Simulation summary

| compound | space group | functional | result |
|---|---|---|---|
| Pd3Ge2 | Cmcm | r²SCAN | Pd 4d contribution to N(E$_F$) in states per eV per Pd atom 0.18; Ge 4s contribution to N(E$_F$) in states per eV per Ge atom 0.077; Ge 4p contribution to N(E$_F$) in states per eV per Ge atom 0.33 |
| Mg4Au2Zn | R-3m | r²SCAN | Au 5d contribution to N(E$_F$) in states per eV per Au atom 0.032; Zn 3d contribution to N(E$_F$) in states per eV per Zn atom 0.004 |
| In$_3$RhLa$_6$ | Pnnm | r²SCAN | La 5d contribution to N(E$_F$) in states per eV per La atom 0.79; La 4f contribution to N(E$_F$) in states per eV per La atom 0.11; Rh 4d contribution to N(E$_F$) in states per eV per Rh atom 0.21; In 5s contribution to N(E$_F$) in states per eV per In atom 0.018; In 5p contribution to N(E$_F$) in states per eV per In atom 0.56 |
| Y3IrCu2Al3 | P-62m | r²SCAN | Y 4d contribution to N(E$_F$) in states per eV per Y atom 1.19; Ir 5d contribution to N(E$_F$) in states per eV per Ir atom 0.63; Cu 3d contribution to N(E$_F$) in states per eV per Cu atom 0.12; Al 3p contribution to N(E$_F$) in states per eV per Al atom 0.84 |
| Zn$_3$Mo | Pm$\bar{3}$m | r²SCAN | Mo 4d contribution to N(E$_F$) in states per eV per Mo atom 0.61; Zn 3d contribution to N(E$_F$) in states per eV per Zn atom 0.011 |
| C4H5EuN2O7S | P21/c | r²SCAN+rVV10 | Eu 5d contribution to N(E$_F$) in states per eV per Eu atom 0.014; Eu 4f contribution to N(E$_F$) in states per eV per Eu atom 2.10; C 2p contribution to N(E$_F$) in states per eV per C atom 0.13; O 2p contribution to N(E$_F$) in states per eV per O atom 0.034; N 2p contribution to N(E$_F$) in states per eV per N atom 0.021; H 1s contribution to N(E$_F$) in states per eV per H atom 0.00 |
| InSrBa$_2$ | P4mm | r²SCAN | Ba 5d contribution to N(E$_F$) in states per eV per Ba atom 0.30; Sr 4d contribution to N(E$_F$) in states per eV per Sr atom 0.24; In 5s contribution to N(E$_F$) in states per eV per In atom 0.028; In 5p contribution to N(E$_F$) in states per eV per In atom 0.44 |
| Au$_4$La$_3$Ge$_4$ | C2/m | r²SCAN | La 5d contribution to N(E$_F$) in states per eV per La atom 0.57; La 4f contribution to N(E$_F$) in states per eV per La atom 0.066; Au 5d contribution to N(E$_F$) in states per eV per Au atom 0.084; Ge 4s contribution to N(E$_F$) in states per eV per Ge atom 0.016; Ge 4p contribution to N(E$_F$) in states per eV per Ge atom 0.24 |
| WTl$_3$O$_7$ | Cmcm | r²SCAN | Tl 6s contribution to N(E$_F$) in states per eV per Tl atom 0.12; Tl 6p contribution to N(E$_F$) in states per eV per Tl atom 0.022; W 5d contribution to N(E$_F$) in states per eV per W atom 0.088; O 2p contribution to N(E$_F$) in states per eV per O atom 0.053 |
| Ru$_2$CsO$_8$ | R$\bar{3}$m | r²SCAN | Ru 4d contribution to N(E$_F$) in states per eV per Ru atom 1.27; O 2p contribution to N(E$_F$) in states per eV per O atom 0.53 |
| BiSnIn$_2$Au$_4$ | Fmmm | r²SCAN | Au 5d contribution to N(E$_F$) in states per eV per Au atom 0.078; In 5s contribution to N(E$_F$) in states per eV per In atom 0.13; In 5p contribution to N(E$_F$) in states per eV per In atom 0.40; Sn 5s contribution to N(E$_F$) in states per eV per Sn atom 0.087; Sn 5p contribution to N(E$_F$) in states per eV per Sn atom 0.53; Bi 6s contribution to N(E$_F$) in states per eV per Bi atom 0.038 |
| Sc$_3$P$_2$ | Pnma | r²SCAN | Sc 3d contribution to N(E$_F$) in states per eV per Sc atom 0.99; P 3p contribution to N(E$_F$) in states per eV per P atom 0.076 |
| Y2Ni2In3 | C2/m | r²SCAN | Y 4d contribution to N(E$_F$) in states per eV per Y atom 1.09; Ni 3d contribution to N(E$_F$) in states per eV per Ni atom 0.67; In 5s contribution to N(E$_F$) in states per eV per In atom 0.044; In 5p contribution to N(E$_F$) in states per eV per In atom 0.50 |
| La12GaSi5 | Immm | r²SCAN | La 5d contribution to N(E$_F$) in states per eV per La atom 0.92; La 4f contribution to N(E$_F$) in states per eV per La atom 0.081; Ga 4s contribution to N(E$_F$) in states per eV per Ga atom 0.012; Ga 4p contribution to N(E$_F$) in states per eV per Ga atom 0.23; Si 3p contribution to N(E$_F$) in states per eV per Si atom 0.16 |
| Ti$_3$CoTe$_6$ | R$\bar{3}$ | r²SCAN | Co 3d contribution to N(E$_F$) in states per eV per Co atom 0.32; Ti 3d contribution to N(E$_F$) in states per eV per Ti atom 1.19; Te 5s contribution to N(E$_F$) in states per eV per Te atom 0.011; Te 5p contribution to N(E$_F$) in states per eV per Te atom 0.14 |
| beta-AlNi | - | r²SCAN | Ni 3d contribution to N(E$_F$) in states per eV per Ni atom 0.45; Al 3p contribution to N(E$_F$) in states per eV per Al atom 0.24 |
| IrRhGe$_2$ | Pmn2$_1$ | r²SCAN | Rh 4d contribution to N(E$_F$) in states per eV per Rh atom 0.54; Ir 5d contribution to N(E$_F$) in states per eV per Ir atom 0.56; Ge 4s contribution to N(E$_F$) in states per eV per Ge atom 0.056; Ge 4p contribution to N(E$_F$) in states per eV per Ge atom 0.31 |
| Al$_6$Ga$_3$Co$_2$Ba | P6/mmm | r²SCAN | Ba 5d contribution to N(E$_F$) in states per eV per Ba atom 0.16; Co 3d contribution to N(E$_F$) in states per eV per Co atom 0.21; Ga 4s contribution to N(E$_F$) in states per eV per Ga atom 0.033; Ga 4p contribution to N(E$_F$) in states per eV per Ga atom 0.067; Al 3p contribution to N(E$_F$) in states per eV per Al atom 0.11 |
| Rh$_4$La$_2$SbAs$_3$ | P$\bar{4}$m2 | r²SCAN | La 5d contribution to N(E$_F$) in states per eV per La atom 0.56; La 4f contribution to N(E$_F$) in states per eV per La atom 0.11; Rh 4d contribution to N(E$_F$) in states per eV per Rh atom 0.56; Sb 5s contribution to N(E$_F$) in states per eV per Sb atom 0.050; Sb 5p contribution to N(E$_F$) in states per eV per Sb atom 0.25; As 4s contribution to N(E$_F$) in states per eV per As atom 0.039 |
| Ca8PdAg2 | Cm | r²SCAN | Ca 3d contribution to N(E$_F$) in states per eV per Ca atom 0.55; Pd 4d contribution to N(E$_F$) in states per eV per Pd atom 0.073; Ag 4d contribution to N(E$_F$) in states per eV per Ag atom 0.028 |
| ZnNiBa | Pnma | r²SCAN | Ba 5d contribution to N(E$_F$) in states per eV per Ba atom 0.41; Ni 3d contribution to N(E$_F$) in states per eV per Ni atom 0.32; Zn 3d contribution to N(E$_F$) in states per eV per Zn atom 0.005 |
| NbPd2Zn3 | P4/mmm | r²SCAN | Nb 4d contribution to N(E$_F$) in states per eV per Nb atom 0.78; Pd 4d contribution to N(E$_F$) in states per eV per Pd atom 0.13; Zn 3d contribution to N(E$_F$) in states per eV per Zn atom 0.009 |
| Zn$_5$Cu$_2$Pd | I4/mmm | r²SCAN | Pd 4d contribution to N(E$_F$) in states per eV per Pd atom 0.18; Cu 3d contribution to N(E$_F$) in states per eV per Cu atom 0.069; Zn 3d contribution to N(E$_F$) in states per eV per Zn atom 0.006 |
| LaYCu10 | Pmmm | r²SCAN | La 5d contribution to N(E$_F$) in states per eV per La atom 1.20; La 4f contribution to N(E$_F$) in states per eV per La atom 0.090; Y 4d contribution to N(E$_F$) in states per eV per Y atom 1.03; Cu 3d contribution to N(E$_F$) in states per eV per Cu atom 0.14 |